DFT results

| compound | symmetry | case | method | remark | substitution energy [eV] |
|---|---|---|---|---|---|
| SrBi$_2$O$_4$ | #166 | Sn replacing Bi, 1 out of 8 | PET-OMat-S+D3(BJ) (machine-learned potential) | - | -0.36 |
| Mo$_2$P$_3$ | #187 | Te replacing P (6-fold site), 1 out of 21 | MACE-MPA-0 (machine-learned potential) | - | 2.53 |
| ordered In$_{0.375}$Ga$_{0.625}$N | #8 | Zn replacing In (site 2 of 3), 1 out of 6 | MS-PBEl | doubtful: it includes the strain energy of another functional's geometry | 1.13 |
| AgGaSeTe | I212121 | P substituting for Te, 1 in 8 | r²SCAN | - | 1.05 |
| M'-YTaO$_4$ | #13 | Sb replacing Ta, 1 out of 4 | SevenNet-l3i5 (machine-learned potential) | - | 5.32 |
| Ir3Si | I4/mcm | Pd substituting for Ir (13-fold site), 1 in 24 | GGA-PBEsol | - | 0.29 |
| SrPdIn4 | P21/m | La substituting for Sr, 1 in 4 | PET-OMat-S (machine-learned potential) | - | -0.46 |
| stannite-type Cu$_2$CdSnSe$_4$ | - | C replacing Se, 1 out of 16 | LDA | doubtful: it includes the strain energy of another functional's geometry | 4.21 |
| delta′-Ti$_2$N | #141 | Al replacing Ti, 1 out of 20 | r2SCAN+D3(BJ) | - | 1.61 |
| Co$_3$Sn$_2$Se$_2$ | #166 | Te replacing Se, 1 out of 8 | GGA-PBEsol | - | 1.01 |
| La2AuCu4Si3 | C222 | In substituting for Si (4-fold site), 1 in 9 | PET-OMAD-S (machine-learned potential) | - | 0.18 |
| SnGeSi2O8 | P2/m | Sb substituting for Sn, 1 in 4 | r2SCAN+SOC | doubtful: it includes the strain energy of another functional's geometry | 3.07 |
| Cu$_2$HgIn$_2$S$_5$ | #1 | Al replacing In (site 1 of 2), 1 out of 8 | LDA | doubtful: it includes the strain energy of another functional's geometry | -1.24 |
| M'-LuTaO$_4$ | - | Nb replacing Lu, 1 out of 4 | N12 | - | 4.91 |
| BaTiO$_3$ | #20 | Y replacing Ba (site 1 of 2), 1 out of 6 | GGA-PBEsol | - | 0.05 |
| Cd2Si2PAs3 | C2 | Se substituting for P, 1 in 4 | LDA | doubtful: it includes the strain energy of another functional's geometry | 0.64 |